Computed values

At the r²SCAN+rVV10 level, Mg2In2SeS4 (P-3m1) shows a ΔHf of -1.12 eV/atom.
According to Boltzmann equation in r²SCAN+U, NiSiO3 (R-3) (temperature: 300, grain: 20) (remark: without scattering by spins) has a Tr(κph)/3 at 300 K from the phonon Boltzmann equation at the r2SCAN+U level of 23.34 W/(m·K), a lattice thermal conductivity along the least conductive direction at 300 K (BTE, r2SCAN+U) of 21.43 W/(m·K), a κ_lat anisotropy ratio (max/min) at 300 K from BTE calculations using r2SCAN with a Hubbard U correction of 1.13 and a r2SCAN+U direction-averaged lattice thermal conductivity κL for 20 nm grains at 300 K of 7.5 W/(m·K).
At the DFT (r2SCAN) level, Sc₃O (P6₃22, no. 182) (remark: the magnetic order is undecided) shows a net magnetization of 0.00 μB per atom.
According to DFT (r2SCAN), Ga₇GeO₁₂ (R3̄, no. 148) has a net magnetization of 0.00 μB per atom.
According to DFT (r2SCAN), Ta2IrB2 (P4/mbm) has a volume per atom of 11.9 Å3/atom.
According to DFT (r2SCAN), the (001) surface of Zr8O15 (P1) has a surface energy per unit area of 1.10 J/m2.
At the DFT (r2SCAN) level, ZnGa₃ (P4₂/mnm, no. 136) shows a ΔHf of 0.20 eV/atom.
According to DFT (r2SCAN), Ti₄SiC₃ (R3̄m, no. 166) has a net magnetization of 0.00 μB per atom.
According to DFT (r2SCAN), Ca4ZrN3 (P21/m) has a ΔHf of -1.14 eV/atom.
According to DFT (r2SCAN), Na₃Be₃GeAs₂ (P6̄2m, no. 189) has a bulk elastic modulus of 45 GPa.
According to DFT (r2SCAN), HgAl₂Te₄ (110) (I4̄, no. 82) (remark: may be polar) has a surface energy per unit area of 0.42 J/m2.
According to r²SCAN+rVV10 with independent particles and HSE06's gap, at 589 nm, Ba₆PtTi₂O₁₁ (Immm, no. 71) has a birefringence at 589 nm (if below the direct band gap) of 0.083 and a real part of the refractive index at 589 nm (provided the direct gap exceeds the photon energy) of 2.24.
According to r²SCAN+rVV10, Mg₈CuAg₇Sb₈ (C2, no. 5) has a bulk elastic modulus of 67 GPa.
At the PBE0 level, pseudowollastonite (calcium metasilicate) (C2/c, no. 15) shows a computed bandgap energy of 7.27 eV.
According to hybrid DFT (HSE06), HgCdGeS₄ (I4̄, no. 82) has a computed bandgap energy of 2.40 eV.
At the DFT (r2SCAN) level, Zn4Si (R-3m) shows a net magnetization of 0.00 μB per atom.
According to DFT (r2SCAN), aluminum arsenite (AlAsO₃) (R3̄, no. 148) has an electronic part of the relative permittivity at the r²SCAN level of 3.16.
At the r²SCAN+rVV10 level, Hf₂(O₂)F₆ (Cmmm, no. 65) shows a volume per atom of 13.2 Å3/atom.
According to AMSET without the carriers' screening of phonons (r²SCAN's bands fitted to HSE06's, with spin-orbit coupling), palladium(II) bromide (PdBr₂) (P2₁/c, no. 14) has an AMSET thermopower at n = 10¹⁹ cm⁻³ and T = 600 K of -538 μV/K and an intrinsic electron–polar-phonon scattering rate at 600 K of 83.2 per ps.
At the DFT (r2SCAN) level, Rh₈ZnGeSi₂ (Pm, no. 6) (spin-orbit: if heavy) shows a phonon-limited resistivity at 300 K along the most conductive direction (r2SCAN, with any spin-orbit correction) of 50.19 micro-ohm cm, a resistivity anisotropy ρ_max/ρ_min (r2SCAN, with any spin-orbit correction) of 1.30, a ρph(77 K) from Ziman's formula (r2SCAN, with any SOC correction) of 8.63 micro-ohm cm, a r2SCAN phonon-limited temperature coefficient of resistivity α at 300 K with any correction for spin-orbit coupling of 0.364 % per K, a τ_Drude (300 K, r2SCAN, SOC-corrected where applicable) of 11.5 fs and a plasma frequency (r2SCAN, with any SOC correction) of 2.75 eV.
According to an optimally tuned hybrid (PBE-based), wurtzite BAs (P63mc) has a tuned percentage of short-range HF exchange of 22.8 % and a spread of the Wannier function used for tuning of 3.07 Å².
According to DFT (r2SCAN), Li₃AuZnGaAs₃ (C222₁, no. 20) has a ΔHf of -0.55 eV/atom.
According to Boltzmann equation in r²SCAN+rVV10, Be₂PoTe (P4̄m2, no. 115) (temperature: 300) has an average κ_lat (r2SCAN+vdW, 300 K) of 45.6 W/(m·K), a lattice contribution to the thermal conductivity along the least conducting axis at 300 K, calculated by solving the BTE with the r²SCAN functional of 35.32 W/(m·K), a ratio of κL in the most conductive direction to that in the least conductive at 300 K (Boltzmann transport, r²SCAN) of 1.44, a r2SCAN Boltzmann-equation mean phonon linewidth relative to frequency at 300 K of 0.37 % and a wave-like tunneling fraction of the lattice thermal conductivity at 300 K from the Boltzmann transport equation with r2SCAN of 0.10 %.
At the r²SCAN+rVV10 level, Li₂SiS₃ (Cmc2₁, no. 36) shows a net magnetization of 0.00 μB per atom.
According to Boltzmann equation in PET-MAD, on a structure that the potential relaxed and DFT didn't, cadmium gallate (CdGa₂O₄) (R3m, no. 160) (temperature: 300) has an orientationally averaged κph at T = 300 K from the BTE with MLIP force constants of 1.95 W/(m·K), a κph at 300 K along the most thermally conductive direction, from the BTE using a machine learning potential (MLP) of 2.22 W/(m·K), a lattice thermal conductivity along the least conductive direction at 300 K (BTE, machine-learned potential) of 1.81 W/(m·K), a max/min LTC anisotropy at 300 K (MLIP-BTE) of 1.23, an isotopically pure mean κL at 300 K (MLIP, BTE) of 1.95 W/(m·K) and a phonon ⟨Γ/ω⟩ at 300 K (MLIP, BTE) of 5.40 %.
At the HSE06 with spin-orbit coupling level, PbC₂NH₈I₂Br (P1, no. 1) shows a fraction of the CBM spin texture along a single axis (HSE06) of 60 %, a HSE06 spin splitting at the conduction band minimum of 245 meV, a HSE06+SOC band gap of 1.44 eV, a proportion of spin along one axis at the top of the valence band (HSE06 functional) of 82 %, a valence-band-edge spin splitting calculated with HSE06 of 62 meV and a VBM k-linear spin-splitting strength (HSE06+SOC) of 1.04 eV Å.
According to r²SCAN+rVV10, the (001) surface of Cu2CdGeTe3S (Cm) has a surface energy per unit area of 0.46 J/m2.
At the DFT (r2SCAN) level, BaBi₄Ti₂Sn₂O₁₅ (Cmc2₁, no. 36) shows a bulk elastic modulus of 78 GPa.
According to Boltzmann equation in r²SCAN+U, with Cs's mass set to 23, CsNiO2 (C2/m) (temperature: 300, mass of: Cs, mass: 23.0) has a r2SCAN+U BTE mode-averaged phonon linewidth normalized by frequency at 300 K with mass substitution on one element of 4.01 %, a relative coherence contribution to the lattice thermal conductivity at 300 K (BTE, r2SCAN+U, mass of one element modified) of 5.82 %, a relative contribution of four-phonon processes to the scattering of heat-carrying modes at 300 K, from the r²SCAN+U Boltzmann transport equation with the atomic mass of one element modified of 21.0 % and a κ-weighted median phonon MFP at 300 K with mass substitution on one element (Boltzmann transport, r2SCAN with Hubbard U) of 6.3 nm.
According to r²SCAN+rVV10, GaGeAs (Pmn2₁, no. 31) has a rigidity modulus of 50 GPa and an elastic modulus of 122 GPa.
At the DFT (r2SCAN) level, InGaAsTe (R3m, no. 160) shows a bulk elastic modulus of 58 GPa.
At the DFT-PBEsol level, Fe₂Al₂SiB₆ (101) (Cmmm, no. 65) shows a workfunction of 4.38 eV.